Task: estimate the DFT (PBEsol) result for Nb3Te (Pm-3n) (r2SCAN structure).
Answer: product of bulk resistivity and electron mean free path, ρ₀λ, for constant mean free path 12.4 ×10⁻¹⁶ Ω m²

Q: What does HSE06 hybrid DFT give for Ta2N (P-31m) (r2SCAN structure)?
A: The ρλ along the a axis at constant λ is 25.6 ×10⁻¹⁶ Ω m², the product of bulk resistivity and electron mean free path for current along c, with constant mean free path is 10.5 ×10⁻¹⁶ Ω m² and the ρ×λ figure of merit (constant mean free path, from the isotropic average of the conductivity tensor) is 17.3 ×10⁻¹⁶ Ω m².

Q: What does LAK give for intermetallic BaAg (Pnma) (r2SCAN-relaxed structure, b < c < a)?
A: The ρλ along the a axis at constant λ is 35.8 ×10⁻¹⁶ Ω m², the b-axis ρ₀λ figure of merit in the constant-mean-free-path approximation is 26.2 ×10⁻¹⁶ Ω m², the product of bulk resistivity and electron mean free path for current along c, with constant mean free path is 32.5 ×10⁻¹⁶ Ω m² and the ρ×λ figure of merit (constant mean free path, from the isotropic average of the conductivity tensor) is 31.0 ×10⁻¹⁶ Ω m².

Q: What does r2SCAN meta-GGA give for LaRhAs (I41md) (r2SCAN structure)?
A: The ρλ along the a axis at constant λ is 18.9 ×10⁻¹⁶ Ω m², the product of bulk resistivity and electron mean free path for current along c, with constant mean free path is 32.0 ×10⁻¹⁶ Ω m² and the ρ×λ figure of merit (constant mean free path, from the isotropic average of the conductivity tensor) is 21.9 ×10⁻¹⁶ Ω m².

Task: estimate the HSE06 hybrid DFT result for LaRuGe3 (I4mm) (r2SCAN structure).
Answer: ρλ along the a axis at constant λ 24.2 ×10⁻¹⁶ Ω m², product of bulk resistivity and electron mean free path for current along c, with constant mean free path 13.3 ×10⁻¹⁶ Ω m² and ρ×λ figure of merit (constant mean free path, from the isotropic average of the conductivity tensor) 19.0 ×10⁻¹⁶ Ω m²

Q: What does LAK give for the zirconium cobalt silicide ZrCo2Si2 (I4/mmm) (at the r2SCAN equilibrium geometry)?
A: The ρλ along the a axis at constant λ is 17.2 ×10⁻¹⁶ Ω m², the product of bulk resistivity and electron mean free path for current along c, with constant mean free path is 9.20 ×10⁻¹⁶ Ω m² and the ρ×λ figure of merit (constant mean free path, from the isotropic average of the conductivity tensor) is 13.3 ×10⁻¹⁶ Ω m².

Q: What does r2SCAN meta-GGA give for intermetallic CaRhSn2 (Cmcm) (r2SCAN-relaxed structure, a < c < b)?
A: The ρλ along the a axis at constant λ is 15.1 ×10⁻¹⁶ Ω m², the b-axis ρ₀λ figure of merit in the constant-mean-free-path approximation is 25.1 ×10⁻¹⁶ Ω m², the product of bulk resistivity and electron mean free path for current along c, with constant mean free path is 19.3 ×10⁻¹⁶ Ω m² and the ρ×λ figure of merit (constant mean free path, from the isotropic average of the conductivity tensor) is 19.0 ×10⁻¹⁶ Ω m².

Task: estimate the LAK result for the rubidium telluride RbTe6 (C2/c) (r²SCAN meta-GGA geometry, axes labelled c, a, b from longest to shortest) (remark: without dispersion, so weakly bound layers or chains may lie too far apart).
Answer: ρ×λ figure of merit (constant mean free path, from the isotropic average of the conductivity tensor) 40.7 ×10⁻¹⁶ Ω m²

Q: What does r2SCAN meta-GGA give for La2B3Cl (P-6m2) (at the r2SCAN equilibrium geometry)?
A: The ρλ along the a axis at constant λ is 46.3 ×10⁻¹⁶ Ω m², the product of bulk resistivity and electron mean free path for current along c, with constant mean free path is 34.1 ×10⁻¹⁶ Ω m² and the ρ×λ figure of merit (constant mean free path, from the isotropic average of the conductivity tensor) is 41.4 ×10⁻¹⁶ Ω m².

Q: What does DFT (PBEsol) give for the niobium silicide Nb3Si (I-4) (at the r2SCAN equilibrium geometry)?
A: The ρλ along the a axis at constant λ is 29.8 ×10⁻¹⁶ Ω m², the product of bulk resistivity and electron mean free path for current along c, with constant mean free path is 37.6 ×10⁻¹⁶ Ω m² and the ρ×λ figure of merit (constant mean free path, from the isotropic average of the conductivity tensor) is 32.0 ×10⁻¹⁶ Ω m².

Q: What does HSE06 hybrid DFT give for Sr3Ag2 (R-3) (r2SCAN structure)?
A: The ρλ along the a axis at constant λ is 33.3 ×10⁻¹⁶ Ω m², the product of bulk resistivity and electron mean free path for current along c, with constant mean free path is 24.3 ×10⁻¹⁶ Ω m² and the ρ×λ figure of merit (constant mean free path, from the isotropic average of the conductivity tensor) is 29.6 ×10⁻¹⁶ Ω m².

Q: What does DFT (PBEsol) give for L10 PtZn (P4/mmm) (at the r2SCAN equilibrium geometry)?
A: The ρλ along the a axis at constant λ is 13.0 ×10⁻¹⁶ Ω m², the product of bulk resistivity and electron mean free path for current along c, with constant mean free path is 7.92 ×10⁻¹⁶ Ω m² and the ρ×λ figure of merit (constant mean free path, from the isotropic average of the conductivity tensor) is 10.7 ×10⁻¹⁶ Ω m².

Task: estimate the DFT (PBEsol) result for the rhodium germanide Rh5Ge3 (Pbam) (crystal structure from r2SCAN, cell edges c, a, b in order of increasing length).
Answer: ρλ along the a axis at constant λ 19.1 ×10⁻¹⁶ Ω m², b-axis ρ₀λ figure of merit in the constant-mean-free-path approximation 28.9 ×10⁻¹⁶ Ω m², product of bulk resistivity and electron mean free path for current along c, with constant mean free path 15.8 ×10⁻¹⁶ Ω m² and ρ×λ figure of merit (constant mean free path, from the isotropic average of the conductivity tensor) 20.0 ×10⁻¹⁶ Ω m²

Task: estimate the DFT (PBEsol) result for B2 ScZn (at the r2SCAN equilibrium geometry).
Answer: product of bulk resistivity and electron mean free path, ρ₀λ, for constant mean free path 10.3 ×10⁻¹⁶ Ω m²

Task: estimate the r2SCAN with spin–orbit coupling result for the tin arsenide Sn4As3 (R-3m) (at the r2SCAN equilibrium geometry) (remark: without dispersion, so weakly bound layers or chains may lie too far apart).
Answer: ρλ along the a axis at constant λ 16.3 ×10⁻¹⁶ Ω m², product of bulk resistivity and electron mean free path for current along c, with constant mean free path 30.0 ×10⁻¹⁶ Ω m² and ρ×λ figure of merit (constant mean free path, from the isotropic average of the conductivity tensor) 19.2 ×10⁻¹⁶ Ω m²

Task: estimate the LAK result for hR6-CaSi2 (remark: not checked against measurements).
Answer: ρλ along the a axis at constant λ 43.2 ×10⁻¹⁶ Ω m², product of bulk resistivity and electron mean free path for current along c, with constant mean free path 89.9 ×10⁻¹⁶ Ω m² and (ρ₀λ)_avg, average over transport directions, constant mean free path 52.2 ×10⁻¹⁶ Ω m²

Task: estimate the HSE06 hybrid DFT result for WAs2 (C2/m) (r2SCAN structure, axes b < c < a).
Answer: ρ×λ figure of merit (constant mean free path, from the isotropic average of the conductivity tensor) 29.1 ×10⁻¹⁶ Ω m²

Task: estimate the LAK result for Heusler ScNi2Sn (Fm-3m) (at the r2SCAN equilibrium geometry).
Answer: product of bulk resistivity and electron mean free path, ρ₀λ, for constant mean free path 13.5 ×10⁻¹⁶ Ω m²

Task: estimate the r2SCAN with spin–orbit coupling result for D019 Al3Y (remark: not checked against measurements).
Answer: ρλ along the a axis at constant λ 26.5 ×10⁻¹⁶ Ω m², product of bulk resistivity and electron mean free path for current along c, with constant mean free path 11.0 ×10⁻¹⁶ Ω m² and (ρ₀λ)_avg, average over transport directions, constant mean free path 18.0 ×10⁻¹⁶ Ω m²

Q: What does LAK give for the strontium nickel arsenide SrNi2As2 (I4/mmm) (at the r2SCAN equilibrium geometry)?
A: The ρλ along the a axis at constant λ is 9.75 ×10⁻¹⁶ Ω m², the product of bulk resistivity and electron mean free path for current along c, with constant mean free path is 22.6 ×10⁻¹⁶ Ω m² and the ρ×λ figure of merit (constant mean free path, from the isotropic average of the conductivity tensor) is 12.0 ×10⁻¹⁶ Ω m².

Task: estimate the DFT (PBEsol) result for intermetallic Rh2Ga9 (Pc) (r²SCAN meta-GGA geometry, axes labelled c, a, b from longest to shortest).
Answer: ρ×λ figure of merit (constant mean free path, from the isotropic average of the conductivity tensor) 29.4 ×10⁻¹⁶ Ω m²

Q: What does DFT (PBEsol) give for L10 CuAu (P4/mmm) (at the r2SCAN equilibrium geometry) (remark: the lattice has imaginary phonons at 295 K in one or more functionals)?
A: The ρλ along the a axis at constant λ is 7.72 ×10⁻¹⁶ Ω m², the product of bulk resistivity and electron mean free path for current along c, with constant mean free path is 8.80 ×10⁻¹⁶ Ω m² and the ρ×λ figure of merit (constant mean free path, from the isotropic average of the conductivity tensor) is 8.05 ×10⁻¹⁶ Ω m².

Task: estimate the TASK result for the nickel boride Ni2B (I4/mcm) (remark: not checked against measurements).
Answer: ρλ along the a axis at constant λ 9.14 ×10⁻¹⁶ Ω m², product of bulk resistivity and electron mean free path for current along c, with constant mean free path 5.87 ×10⁻¹⁶ Ω m² and (ρ₀λ)_avg, average over transport directions, constant mean free path 7.71 ×10⁻¹⁶ Ω m²

Task: estimate the r2SCAN meta-GGA result for the tantalum nickel silicide Ta3Ni2Si (Fd-3m) (at the r2SCAN equilibrium geometry).
Answer: product of bulk resistivity and electron mean free path, ρ₀λ, for constant mean free path 30.2 ×10⁻¹⁶ Ω m²

Q: What does r2SCAN meta-GGA give for the scandium rhodium carbide Sc3RhC4 (C2/m) (crystal structure from r2SCAN, cell edges c, a, b in order of increasing length)?
A: The ρ×λ figure of merit (constant mean free path, from the isotropic average of the conductivity tensor) is 40.7 ×10⁻¹⁶ Ω m².

Q: What does LAK give for NbPSe (Immm) (r2SCAN-relaxed structure, a < b < c)?
A: The ρλ along the a axis at constant λ is 22.9 ×10⁻¹⁶ Ω m², the b-axis ρ₀λ figure of merit in the constant-mean-free-path approximation is 20.3 ×10⁻¹⁶ Ω m², the product of bulk resistivity and electron mean free path for current along c, with constant mean free path is 47.9 ×10⁻¹⁶ Ω m² and the ρ×λ figure of merit (constant mean free path, from the isotropic average of the conductivity tensor) is 26.3 ×10⁻¹⁶ Ω m².

Task: estimate the r2SCAN meta-GGA result for the niobium arsenide Nb7As4 (C2/m) (r2SCAN-relaxed structure, b < c < a).
Answer: ρ×λ figure of merit (constant mean free path, from the isotropic average of the conductivity tensor) 22.3 ×10⁻¹⁶ Ω m²

Q: What does r2SCAN meta-GGA give for Zr3Cu4Si2 (P-62m) (r2SCAN structure)?
A: The ρλ along the a axis at constant λ is 32.0 ×10⁻¹⁶ Ω m², the product of bulk resistivity and electron mean free path for current along c, with constant mean free path is 29.4 ×10⁻¹⁶ Ω m² and the ρ×λ figure of merit (constant mean free path, from the isotropic average of the conductivity tensor) is 31.1 ×10⁻¹⁶ Ω m².

Task: estimate the r2SCAN meta-GGA result for intermetallic Hf3Ni7 (P-1) (r2SCAN-relaxed structure, a < b < c).
Answer: ρ×λ figure of merit (constant mean free path, from the isotropic average of the conductivity tensor) 21.5 ×10⁻¹⁶ Ω m²

Q: What does DFT (PBEsol) give for delta-Ni2Al3 (P-3m1) (r2SCAN structure)?
A: The ρλ along the a axis at constant λ is 11.8 ×10⁻¹⁶ Ω m², the product of bulk resistivity and electron mean free path for current along c, with constant mean free path is 18.8 ×10⁻¹⁶ Ω m² and the ρ×λ figure of merit (constant mean free path, from the isotropic average of the conductivity tensor) is 13.5 ×10⁻¹⁶ Ω m².

Task: estimate the DFT (PBEsol) result for the lutetium molybdenum selenide LuMo6Se8 (R-3) (at the r2SCAN equilibrium geometry).
Answer: ρλ along the a axis at constant λ 101 ×10⁻¹⁶ Ω m², product of bulk resistivity and electron mean free path for current along c, with constant mean free path 25.3 ×10⁻¹⁶ Ω m² and ρ×λ figure of merit (constant mean free path, from the isotropic average of the conductivity tensor) 50.5 ×10⁻¹⁶ Ω m²

Task: estimate the HSE06 hybrid DFT result for Ag (Fm-3m) (r2SCAN structure).
Answer: product of bulk resistivity and electron mean free path, ρ₀λ, for constant mean free path 8.54 ×10⁻¹⁶ Ω m²